Calculated properties

crystal & space group & case & functional & result \\
\hline
orthorhombic Au4 Ba3 Ga4 & No. 71 & (114) slab, Au-terminated, with Au and BaGa beneath & r2SCAN meta-GGA & change in distance of the outermost Au atoms from the slab midplane on relaxation -0.44 angstrom \\
hexagonal H7 Mg3 Mn1 & No. 194 & (21-30) slab, terminated by half a plane of H, with 2 H (out of Mg$_2$H$_3$), Mg$_2$H (out of Mg$_2$H$_3$), half a plane of H and Mg$_2$Mn$_2$ beneath, from the bulk band edges & HSE06 hybrid DFT & E$_{vac}$ − E$_{CBM}$ 1.5 eV \\